First-principles data

DFT-r2SCAN run on Ge (Fd-3m) doped with 0.781 at.% substitutional Cd (3.4×10²⁰ cm⁻³), neutral dopants in a periodic supercell, undoped r2SCAN lattice parameters, without SOC, CBM taken at L (remark: not checked against measurements; one dopant per cell can't show mixed charge states) finished: number of delocalised holes introduced per dopant = 2
TASK on r²SCAN geometries run on Sb-site-doped GaSb (F-43m) with 5.5×10²⁰ Sn atoms per cm³ (3.12% of that sublattice), periodic dopant array, charge state q = 0, cell fixed to the undoped r2SCAN+rVV10 lattice, no SOC (remark: not checked against measurements) finished: number of delocalised holes introduced per dopant = 1
TASK on r²SCAN geometries run on Ga-site-doped GaP (F-43m) with 3.9×10²⁰ Cd atoms per cm³ (1.56% of that sublattice), neutral dopants arranged periodically, fixed undoped r2SCAN cell, without spin-orbit interaction (remark: not checked against measurements) finished: number of delocalised holes introduced per dopant = 1
TASK on r²SCAN geometries run on InAlP2 (P-4m2) doped with beryllium to 3.4×10²⁰ cm⁻³ (3.12% of the aluminum sites), periodically doped ordered alloy, neutral impurities, r2SCAN cell parameters from before doping, excluding SOC (remark: not checked against measurements) finished: number of delocalised holes introduced per dopant = 1
TASK on r²SCAN geometries run on F-43m phase of SiGe with Cd-for-Si substitution at 6.25% of the Si positions (doping level 1.5×10²¹ cm⁻³), periodically doped ordered alloy, neutral impurities, r2SCAN cell parameters from before doping, excluding SOC (remark: not checked against measurements; one dopant per cell can't show mixed charge states) finished: number of delocalised holes introduced per dopant = 2
LAK on r²SCAN geometries run on F-43m phase of BP with C-for-P substitution at 3.12% of the P positions (doping level 1.3×10²¹ cm⁻³), neutral dopants arranged periodically, fixed undoped r2SCAN cell, without spin-orbit interaction (remark: not checked against measurements) finished: number of delocalised holes introduced per dopant = 1
LAK on r²SCAN geometries run on F-43m phase of GaAs with Ca-for-Ga substitution at 6.25% of the Ga positions (doping level 1.4×10²¹ cm⁻³), neutral dopants arranged periodically, fixed undoped r2SCAN cell, without spin-orbit interaction (remark: not checked against measurements) finished: number of delocalised holes introduced per dopant = 1
TASK on r²SCAN geometries run on Ga-site-doped GaSb (F-43m) with 2.7×10²⁰ Cd atoms per cm³ (1.56% of that sublattice), periodic dopant array, charge state q = 0, cell fixed to the undoped r2SCAN+rVV10 lattice, no SOC (remark: not checked against measurements) finished: number of delocalised holes introduced per dopant = 1